First-principles data

With PBE, we obtain for CuBeS2 in I-42d a bulk modulus of 86 GPa.